Relaxed structures from a DFT study of NH2 adsorbed on fluorinated wurtzite ZnO(0001), with 5.6 bridging F per nm²

They can include metastable forms and reference structures, such as a clean host or a free molecule. Learned potentials proposed many of the starting structures, and made any amorphous part.

A slab (F6H8NO48Zn48, net moment 1 μB), relaxed in r2SCAN+rVV10 with the first 54 atoms held:
111
Lattice="11.174 0 0 -5.587 9.677 0 0 0 28" pbc="T T F"
H 0.863 1.576 5
H 6.45 1.576 5
H 0.863 4.802 5
H 6.45 4.801 5
H 0.863 8.027 5
H 6.45 8.027 5
O 0.86 1.577 5.964
O 6.447 1.577 5.964
O 3.672 3.197 5.997
O 9.259 3.197 5.997
O 0.86 4.803 5.964
O 6.447 4.803 5.964
O -1.915 6.423 5.997
O 3.672 6.423 5.997
O 0.86 8.028 5.964
O 6.447 8.029 5.964
O -1.915 9.648 5.997
O 3.672 9.649 5.997
Zn 4.475 1.585 6.592
Zn 10.062 1.585 6.592
Zn 1.898 3.19 6.626
Zn 7.486 3.19 6.626
Zn -1.112 4.81 6.592
Zn 4.475 4.81 6.592
Zn -3.688 6.416 6.626
Zn 1.899 6.416 6.626
Zn -1.112 8.036 6.592
Zn 4.475 8.036 6.592
Zn -3.688 9.642 6.626
Zn 1.898 9.642 6.626
O 4.606 1.587 8.586
O 10.193 1.587 8.586
O 1.752 3.179 8.559
O 7.339 3.179 8.559
O -0.981 4.812 8.586
O 4.606 4.812 8.586
O 1.752 6.405 8.559
O 7.339 6.405 8.559
O -0.981 8.038 8.586
O 4.606 8.038 8.586
O -3.836 9.63 8.559
O 1.752 9.63 8.559
Zn 3.638 3.2 9.166
Zn 9.225 3.2 9.166
Zn -1.949 6.425 9.166
Zn 3.638 6.425 9.166
Zn -1.949 9.651 9.166
Zn 3.638 9.651 9.166
Zn 0.864 1.565 9.272
Zn 6.451 1.565 9.272
Zn 0.864 4.791 9.272
Zn 6.451 4.79 9.272
Zn 0.864 8.016 9.272
Zn 6.451 8.016 9.272
O 3.605 3.165 11.142
O 9.164 3.205 11.13
O -1.982 6.446 11.142
O 3.576 6.406 11.13
O -1.995 9.644 11.125
O 3.609 9.644 11.115
O 0.878 1.598 11.218
O 6.457 1.582 11.231
O 0.89 4.801 11.232
O 6.477 4.8 11.232
O 0.869 8.018 11.231
O 6.465 8.003 11.218
Zn 10.14 1.592 11.674
Zn -1.027 4.815 11.677
Zn 4.559 4.796 11.677
Zn 4.553 8.019 11.674
Zn 4.557 1.551 11.757
Zn -1.031 8.06 11.757
Zn 1.797 3.193 11.949
Zn 7.384 6.408 11.948
Zn -3.816 9.639 11.885
Zn 1.793 9.639 11.899
Zn 7.362 3.183 11.962
Zn 1.775 6.419 11.962
O 10.108 1.605 13.604
O -1.054 4.83 13.608
O 4.533 4.779 13.609
O 4.521 8.004 13.605
O 4.539 1.485 13.706
O -1.049 8.124 13.706
O -3.876 9.64 13.84
O 1.868 9.64 13.853
O 1.826 3.191 13.958
O 7.381 3.182 13.976
O 1.794 6.423 13.976
O 7.413 6.412 13.958
Zn 3.745 3.155 14.309
Zn 9.301 3.218 14.293
Zn 3.714 6.391 14.293
Zn -1.842 6.453 14.309
Zn 3.751 9.643 14.274
Zn 0.693 1.586 14.466
Zn 0.69 4.808 14.542
Zn 6.277 4.797 14.542
Zn 6.28 8.018 14.465
Zn -1.996 9.643 14.454
Zn 6.338 1.524 14.566
Zn 0.75 8.081 14.568
F -0.278 3.219 15.623
F 5.309 6.392 15.622
F 5.333 9.645 15.632
F 5.281 3.194 15.664
F -0.305 6.416 15.662
F 0.283 9.644 15.844
N -2.323 9.656 16.411
H -3.181 9.651 16.962
H -1.486 9.674 16.997
